Crystal, Symmetry, System, Method, Remark, Result
4H-SiC, P6₃mc, "Ti-S pair (Ti_Si–S_C), 4H polytype, charge +2, on the C site with 4 Si at 1.89 Å and the Si site with 4 C at 1.88 to 1.89 Å", DFT-r2SCAN, such values missed their lab check, initial-state ΔBE(Si 2p) vs. defect-free crystal (single atom at r = 5.5 Å from defect center) 0.99 eV
zircon (ZrSiO₄), -, "N substitutional on O, net spin 2 μB at charge +3 and 1 μB at charge +2, in a metastable form at charge +2", HISS, one charge is never the lowest (negative U); the same atoms are lower as another defect; such values missed their lab check, "E_rel (q = +3, from the q = +2 geometry) 1.76 eV; Huang–Rhys factor for lattice relaxation after the charge-state change +2 → +3, evaluated in charge state +3 58; effective harmonic phonon energy of the q = +3 potential energy curve in the +3/+2 configuration coordinate diagram 27 meV; E_rel (q = +2, from the q = +3 geometry) 2.07 eV; Huang–Rhys factor for lattice relaxation after the charge-state change +3 → +2, evaluated in charge state +2 46; effective harmonic phonon energy of the q = +2 potential energy curve in the +3/+2 configuration coordinate diagram 41 meV"
In₂O₃ with an amorphous structure, -, "In atom (bonded to 5 O; 3.09 Å from the defect) at an O vacancy with one H 2.8 Å away (charge -1; as H on metal; the missing O was bonded to 4 In; the metals nearest to the vacant site are In at 1.8 Å, In at 2.1 Å, In at 2.1 Å, In at 2.6 Å and In at 3.7 Å)", HSE06 on r²SCAN geometries, "such values missed their lab check, which had only other elements; a learned potential made the glass; it may ionize in a larger cell; metals trap two of the electrons, and in HSE06 such forms are almost never as stable as charge +1", ¹¹⁵In NQCC (C_Q) 367 MHz
"CuI + Si₂Cl₆ → Cu(SiCl₃) + SiCl₃I (silylation, gas phase)", -, -, r²SCAN-D4//ωB97X-D3(BJ), not checked against measurements; the saddle lies below the separated products, activation enthalpy at 298 K relative to the separated reactants on the singlet surface -39.2 kJ/mol
a-In–Ga–Zn–O with cation ratio In:Ga:Zn = 1:3:2, -, "Ga atom (with a share of the trapped electrons; neighbours O at 1.84, 1.89 and 1.90 Å; nearest metal Ga at 2.50 Å; 1.58 Å from the defect) at an O vacancy with one H 2.2 Å away (charge -1; as H on metal; the missing O was bonded to 3 Ga; the metals nearest to the vacant site are Ga at 1.6 Å, Ga at 1.6 Å, Ga at 2.5 Å, Ga at 3.2 Å and Ga at 3.3 Å)", DFT-r2SCAN, "not checked against measurements; a learned potential made the glass; metals trap two of the electrons, and in HSE06 such forms are almost never as stable as charge +1; without the cell's charged background, about 0.2 eV higher per unit of positive charge; with the core hole its sign may differ", initial-state Ga 1s binding energy relative to the average for gallium in the defect-free film -0.01 eV; initial-state ΔBE(Ga 1s) vs. the same atom without the defect 0.01 eV
gaseous OsO3(SiH2ClO)Cl, -, -, ωB97X-D3(BJ), -, μ_tot 0.89 D
HfZrO4, Pc, "Al on Hf's site next to Si on Hf's site, polar orthorhombic phase, Hf and Zr in alternate (001) planes, charge 0, spin 1/2, about C1 symmetry, nucleus: Al with 6 O at 1.83 to 2.08 Å, part of the defect, 1.83 Å from the atom with the most spin", r²SCAN on HSE06 geometries, "a lower, rearranged state exists", ²⁷Al nuclear quadrupole coupling constant (NQCC) -7.57 MHz; integrated spin magnetization in the atom's Voronoi volume -0.009 electrons
cubic Y2O3, Ia-3, "Si on Y's site next to Si on Y's site, charge +2, C1 symmetry, local vibrational mode: the 8th highest of 8", DFT-r2SCAN, "its lab check passed, but had no case like this", harmonic wavenumber 731 1/cm; ω_harm (both defect Si atoms as ³⁰Si instead of ²⁸Si) 726 1/cm
diamond (Fd-3m) with 3.12% of the C atoms replaced by Al (5.5×10²¹ cm⁻³), -, "periodic array of neutral dopants, at the undoped r2SCAN lattice, no spin-orbit coupling", DFT-r2SCAN, not checked against measurements, computed undoped host band gap 4.331 eV
TiSi(210) slab with one Ag atom substituted at the Ti site 0.8 Å below its Si/Ti-terminated surface, -, axes b < c < a, rev-vdW-DF2, -, z(Ag) − z(top atoms of clean surface) -0.51 angstrom; Ag off-centering distance 0.33 angstrom; minimum Ag–Si interatomic distance 2.61 angstrom; minimum Ag–Ti interatomic distance 3.16 angstrom; Bader charge of the silver atom -0.24 e; max. host atom displacement 0.13 angstrom
monoclinic HfO2, P21/c, "Sn on Hf's site next to interstitial Cu, charge +2, spin 1/2, about C1 symmetry, nucleus: Sn with 7 O at 2.03 to 2.37 Å and 1 Cu at 2.53 Å, part of the defect, 2.53 Å from the atom with the most spin", r²SCAN on HSE06 geometries, -, integrated spin magnetization in the atom's Voronoi volume -0.003 electrons
parallel bilayer of CdI2 midway between AbC AbC and AbC BcA stacking, -, "sites lettered from the bottom, anions in capitals", optB86b-vdW, not checked against measurements; sensitive to the choice of valence shells, bilayer energy minus that of the AbC AbC stacking sequence 19.09 meV per unit cell; interlayer distance between facing atomic planes 3.558 angstrom
cubic MgO, Fm-3m, "vacancy-Ti pair (Vac_O–Ti_Mg), charge -1, spin 3/2, about C4v symmetry, nucleus: O with 5 Mg at 2.01 to 2.12 Å and 1 Ti at 2.24 Å, 2.24 Å from the atom with the most spin, mean of 4 alike", DFT-HSE06, -, ¹⁷O principal hyperfine coupling constant (smallest in magnitude) 1.01 MHz; ¹⁷O A-tensor eigenvalue of intermediate magnitude -2.40 MHz; principal component of A(¹⁷O) with the largest absolute value -3.39 MHz; core-polarization contribution to the ¹⁷O isotropic hyperfine coupling constant 1.28 MHz
a Si vacancy near the interface of SiO2 on relaxed Si0.25Ge0.75(001), -, "1.0 Å into the Si0.25Ge0.75 from interface 1, at a site bonded to 1 Ge + 1 O + 2 Si", DFT-HSE06, one site in one model, "net spin moment, q = -1 1 μ_B; shortest O-Si internuclear distance across the vacancy with the defect in charge state -1 1.66 angstrom; maximum on-site spin moment from Hirshfeld partitioning, on Si, charge state -1 0.53 μ_B"
"GaN (wurtzite), Mg content 12.5% and W content 4.17% of cation sites", -, "stress-free, one quasi-random Ga40Mg6W2N48 cell, uniform polarization reversal through the layered hexagonal structure", DFT-r2SCAN, the same calculation in r2SCAN+rVV10 missed its lab check; real films switch at far lower fields, "intrinsic switching field from the maximum slope of the energy path, forward 31.2 MV/cm; backward-switching intrinsic Ec, from the steepest gradient of the energy–polarization path 31.8 MV/cm"
β-Si₃N₄(0001) with NH₂ and NH coverages of 6.0 and 6.0 nm⁻², -, "band of the Si-N stretch of NH2 bonded to Mo and Si (one mode per cell) at the reacting site after the step Mo(CO)6 → Mo(CO)5* + CO, 1.5 nm² cell", rev-vdW-DF2, the product may have lower forms, average interatomic distance in the bonds that stretch 1.787 angstrom
otherwise H-terminated Si(001)-(2×1), -, "reaction GeH3SiH3(g) → GeH2SiH3* + H* (dissociative adsorption) at the two atoms of one dimer (bare Si and bare Si), 2.36 nm² cell", RPBE//r²SCAN+rVV10, r2SCAN+rVV10 missed its lab check on barriers, "Ea (from the adsorbed state) 0.21 eV; energy of the transition state with respect to the infinitely separated reactants 0.29 eV; Ea,rev 2.06 eV; overall barrier Eb (biggest climb from any state to a downstream state in the energy diagram) 0.29 eV"
cubic NiSi₂, Fm-3m, Rh interstitial, DFT-r2SCAN, not checked against measurements; it pushes an atom of Ni off its site, "dissolution energy of Rh, referenced to bulk Rh 0.20 eV"
a-GaZnO (Ga:Zn = 1:5), -, "Zn atom (neighbours O at 1.89 and 1.97 Å; H at 1.58 Å; nearest metal Zn at 3.16 Å; 1.58 Å from the defect) at an O vacancy with one H 2.4 Å away (charge 0; as H on metal; the missing O was bonded to 1 Ga and 3 Zn; the metals nearest to the vacant site are Ga at 1.7 Å, Zn at 2.1 Å, Zn at 2.1 Å, Zn at 2.5 Å and Ga at 3.2 Å)", DFT-r2SCAN, a learned potential made the glass; this form is never the stable one in HSE06, spin-up minus spin-down s-electron count in the atomic PAW sphere -0.002 electrons; l = 1 projected spin population in the atom's PAW augmentation sphere 0.011 electrons; nd↑ − nd↓ in the atom's PAW sphere 0.010 electrons
a-In–Ga–Zn–O with cation ratio In:Ga:Zn = 1:2:1, -, "O atom (bonded to 2 In and 1 Ga at 1.85 to 2.12 Å), defect-free, quenched sample 5", DFT-r2SCAN, such values missed their lab check; a learned potential made the glass, C_Q(¹⁷O) -3.47 MHz; η (EFG) 0.85
a-In–Ga–Zn–O with cation ratio In:Ga:Zn = 5:1:6, -, "O atom (bonded to 1 In and 3 Zn; 3.45 Å from the defect) at an O vacancy holding one H (charge +1; as H on metal; the missing O was bonded to 3 In; nearest metals In at 2.1 Å, In at 2.3 Å, In at 2.5 Å, Zn at 3.4 Å and In at 3.5 Å)", LAK on r²SCAN geometries, such values missed their lab check; a learned potential made the glass, C_Q(¹⁷O) -2.51 MHz
InGaZnO₄ in a low-density amorphous state at 4.75 g/cm³, -, "O atom (bonded to 3 In and 1 Zn; 2.61 Å from the defect) at an O vacancy (charge +2; the missing O was bonded to 2 In and 1 Ga; nearest metals Ga at 2.1 Å, In at 2.3 Å, In at 3.2 Å, In at 3.2 Å and Zn at 4.0 Å)", HSE06 on r²SCAN geometries, such values missed their lab check; a learned potential made the glass; includes a lasting rearrangement of the glass, C_Q(¹⁷O) -3.42 MHz
amorphous-phase Al₂O₃, -, "one triplet O2 molecule, at one cell's bottleneck, centred 1.2 Å from the nearest atom of the undisturbed glass, closest contact O to Al 2.02 Å", r²SCAN+rVV10, "not checked against measurements; a learned potential made the glass; bonds of the glass change; the search can miss sites where the gas takes an electron or reacts; for the intact gas, which may also react with the glass; what the saddle joins is unconfirmed; the barrier is only a lower bound for its path; the gas is partly an ion, which semilocal DFT favours; some of the gas's spin passes to the glass; a lower path may be missing", "overall permeation barrier along the optimal minimum-energy path (MEP) through the glass, referenced to the isolated gas species 4.39 eV; Ea for diffusion (highest transition state on the easiest route through the glass vs. the most stable site) 3.37 eV; change in the permeation barrier due to zero-point motion 0.05 eV"
the aqueous cleavage of the Si-N bond of Si(NH2)3-NH2 (a cluster model of silicon nitride) by H3PO4 with H3O⁺, -, "3 further explicit waters, etchant at 1 mol/L, its parts already together, associative path", ωB97M-V/SMD//B3LYP-D4, this method missed its lab check; the change with temperature is unreliable; ωB97M-V's Si-N barriers are far below those from measured etch rates, "activation free energy at 80 °C (largest rise from the reactants or any earlier minimum) 58.1 kJ/mol; log10 k (Eyring, per bond, k in s⁻¹, 80 °C, 1 M preassociated etchant) 4.3; activation free energy at 160 °C (largest rise from the reactants or any earlier minimum) 57.3 kJ/mol; log10 k (Eyring, per bond, k in s⁻¹, 160 °C, 1 M preassociated etchant) 6.0"
a-GaZnO (Ga:Zn = 1:1), -, "Ga atom (neighbours O at 1.80, 1.88, 1.88 and 1.88 Å; nearest metal Zn at 2.96 Å), defect-free, quenched sample 7", LAK ΔSCF on r²SCAN geometries, not checked against measurements; a learned potential made the glass, "Ga 2p chemical shift in binding energy, referenced to the average of all Ga sites in the defect-free film -0.14 eV"
rutile SnO2, P42/mnm, "N on O's site next to Zn on Sn's site, charge +2, spin 1/2, about C1 symmetry, nucleus: N with 2 O at 1.35 to 1.36 Å and 1 Zn at 2.17 Å, part of the defect and with the most spin", DD-PBE0 on HSE06 geometries, -, isotropic hyperfine parameter A_iso of ¹⁴N 38.2 MHz; axial part b of the ¹⁴N hyperfine interaction (A∥ = a_iso + 2b) 39.1 MHz; CQ(¹⁴N) 5.06 MHz; integrated spin magnetization in the atom's Voronoi volume 0.621 electrons
a free-standing (001) film of 6 cation layers cut from polar orthorhombic (Pca21) ZrO2, -, "polar axis c, with 1 × (F⁻ added on the positive face and O replaced by F on the negative face) per 27 Å² cell", PBEsol on r²SCAN+rVV10 geometries, "not checked against measurements; rough, as the bare film leaves this phase", "total-energy change from the pristine slab per charge pair introduced at the surfaces, with HF as reactant and H₂O as product (negative = exothermic) -1.361 eV"
thermal atomic layer deposition of RhSi on Si-terminated MnP-type RhSi(011) (b < a < c) using Rh(acac)3 followed by SiH₃Cl, -, "doses: 10 Pa for 2 s then 100 Pa for 10 s, with 5 s purges, acac: acetylacetonate", a mean-field microkinetic model on optB88-vdW//rev-vdW-DF2 (worse than guessing on published processes), "this model missed its lab check; growth from the precursor alone may be false; the model has no sink for the precursor's carbon, so any that stays limits growth; some by-products' volatility is assumed; no growth of RhSi, with solid SiO2 favoured; that may be false, as this functional puts deposition too far uphill; not yet steady", "net GPC (Rh, 400 °C) 0.011 atoms/nm²; net GPC (Si, 400 °C) 0.015 atoms/nm²"
zinc-blende GaP, F-43m, "N on P's site next to O on P's site, charge 0, spin 1/2, about Cs symmetry, nucleus: P with 4 Ga at 2.35 to 2.43 Å, 2.43 Å from the atom with the most spin, mean of 2 alike", r²SCAN on HSE06 geometries, the isotropic part lacks core polarization, A_iso(³¹P) 149 MHz; axial hyperfine parameter b of phosphorus-31 (with A∥ = a + 2b) 20.7 MHz
diamond (C), -, "Y at a substitutional site, charge -1", PBEsol (partly with r²SCAN force constants) + T-matrix, "not checked against measurements; from a small supercell, whose images affect the defect strongly", "lowest resonance frequency of phonon scattering from scattering phase shifts, sharp and broad resonances alike 3.5 THz"
hexagonal Ru, P6₃/mmc, "Ta-N pair (Ta on Ru's site and interstitial N), 96-site supercell, 2.05 Å apart, sharing 4 host neighbours, N beside 5 Ru", DFT-r2SCAN, -, change in relaxation volume upon pair formation -0.3 Å³; largest displacement among the host lattice atoms 0.15 angstrom; net Bader charge of tantalum 1.48 e; minimum Ta-Ru distance 2.61 angstrom; distance of the tantalum atom from its nominal lattice position 0.12 angstrom; net Bader charge of nitrogen -1.20 e
product complex of the gas-phase ligand exchange Rh(acac)(cod) + SiH3N(CH3)2 → Rh(N(CH3)2)(cod) + SiH3OC(CH3)(CHC(CH3)(O)), -, "singlet; acac: acetylacetonate, cod: 1,5-cyclooctadiene", ωB97X-D3(BJ), -, Rh–O distance (bond broken in the reaction) 3.90 angstrom; rhodium-oxygen bond order from Mayer analysis for the bond that the reaction breaks 0.00; Si–N distance (bond broken in the reaction) 1.85 angstrom; silicon-nitrogen bond order from Mayer analysis for the bond that the reaction breaks 0.80; Rh–N distance (bond formed in the reaction) 2.15 angstrom; Mayer bond index of the Rh-N bond that the reaction creates 0.32